Simulation summary

[r2SCAN, of the electrons alone, at long wavelengths] BaAu2GeS4 (space group I222): birefringence magnitude = 0.250, refractive index n = 2.502
[r2SCAN, of the electrons alone, at long wavelengths] LiCd2BrCl4 (space group P3m1): birefringence magnitude = 0.135, refractive index n = 1.784
[r2SCAN, of the electrons alone, at long wavelengths] ZrSnS4 (space group P-3m1): birefringence magnitude = 0.656, refractive index n = 2.720
[r2SCAN, of the electrons alone, at long wavelengths] LiBaP (space group P6_3/mmc): birefringence magnitude = 0.217, refractive index n = 2.732
[r2SCAN, of the electrons alone, at long wavelengths] HfS2 (space group Pnma): birefringence magnitude = 0.470, refractive index n = 2.869; vs expt.: HfS2 (P-3m1): refractive index 2.49
[r2SCAN, of the electrons alone, at long wavelengths] LiBiSe2 (space group Fdd2): birefringence magnitude = 1.640, refractive index n = 4.433
[r2SCAN, of the electrons alone, at long wavelengths] LiScS2 (space group R-3m): birefringence magnitude = 0.332, refractive index n = 2.494
[r2SCAN, of the electrons alone, at long wavelengths] NaAlSe2 (space group I-42d): birefringence magnitude = 0.009, refractive index n = 2.091
[r2SCAN, of the electrons alone, at long wavelengths] PbICl (space group R-3m): birefringence magnitude = 0.223, refractive index n = 2.226
[r2SCAN, of the electrons alone, at long wavelengths] Rb2GeBr2Cl2 (space group Fmm2): birefringence magnitude = 0.124, refractive index n = 1.915
[r2SCAN, of the electrons alone, at long wavelengths] LuCl3 (space group C2/m): birefringence magnitude = 0.090, refractive index n = 1.710
[r2SCAN, of the electrons alone, at long wavelengths] Na3YBr6 (space group P2_1/c): birefringence magnitude = 0.011, refractive index n = 1.756
[HSE06, of the electrons alone, at long wavelengths] NaO2H (space group Cm): birefringence magnitude = 0.203, refractive index n = 1.502
[r2SCAN, of the electrons alone, at long wavelengths] LiAlO2 (space group P4_12_12): birefringence magnitude = 0.018, refractive index n = 1.617; vs expt.: refractive index 1.6197 (γ, single crystal, at 633 nm, in the basal plane)
[r2SCAN, of the electrons alone, at long wavelengths] LiGeBr3 (space group Pnma): birefringence magnitude = 0.062, refractive index n = 2.102
[r2SCAN, of the electrons alone, at long wavelengths] ZrV2O6F2 (space group P-3m1): birefringence magnitude = 0.315, refractive index n = 1.916
[r2SCAN, of the electrons alone, at long wavelengths] AgGaI4 (space group I-4): birefringence magnitude = 0.053, refractive index n = 2.080
[r2SCAN, of the electrons alone, at long wavelengths] KCaBi (space group P4/nmm): birefringence magnitude = 0.218, refractive index n = 2.480
[r2SCAN, of the electrons alone, at long wavelengths] beta-SeO2 (space group Pmc21): birefringence magnitude = 0.316, refractive index n = 1.996; vs expt.: SeO2 (P42/mbc): size of the birefringence 0.03 (at 589 nm), refractive index 1.76 (at 589 nm)
[r2SCAN, of the electrons alone, at long wavelengths] AcGaO3 (space group R3m): birefringence magnitude = 0.023, refractive index n = 2.019
[r2SCAN, of the electrons alone, at long wavelengths] RbB2F7 (space group C2): birefringence magnitude = 0.007, refractive index n = 1.354
[r2SCAN, of the electrons alone, at long wavelengths] chalcopyrite LiInTe2: birefringence magnitude = 0.079, refractive index n = 2.539
[r2SCAN, of the electrons alone] TlCuHfSe3 (space group Cmcm): birefringence magnitude = 0.469, refractive index n = 3.293
[r2SCAN, of the electrons alone, at long wavelengths] KGe5P7 (space group Pmc21): birefringence magnitude = 0.942, refractive index n = 2.626
[r2SCAN, of the electrons alone, at long wavelengths] Cs2GeO3 (space group C2/m): birefringence magnitude = 0.068, refractive index n = 1.698
[r2SCAN, of the electrons alone, at long wavelengths] Mg9Se8I2 (space group P-3m1): birefringence magnitude = 0.057, refractive index n = 2.329
[r2SCAN, of the electrons alone, at long wavelengths] Rb4K6Tl5Cl15 (space group C2/m): birefringence magnitude = 0.057, refractive index n = 1.800
[r2SCAN, of the electrons alone, at long wavelengths] NaYHgS3 (space group P21/m): birefringence magnitude = 0.420, refractive index n = 2.336
[r2SCAN, of the electrons alone, at long wavelengths] KAcO2 (space group R-3m): birefringence magnitude = 0.167, refractive index n = 1.839
[r2SCAN, of the electrons alone, at long wavelengths] BiSbTeSe2 (space group R3m): birefringence magnitude = 1.233, refractive index n = 4.710
[r2SCAN, of the electrons alone, at long wavelengths] VO2(ClO2) (space group Cc): birefringence magnitude = 0.667, refractive index n = 2.101
[r2SCAN, of the electrons alone, at long wavelengths] LiCuO2 (space group P4_12_12): birefringence magnitude = 0.824, refractive index n = 3.353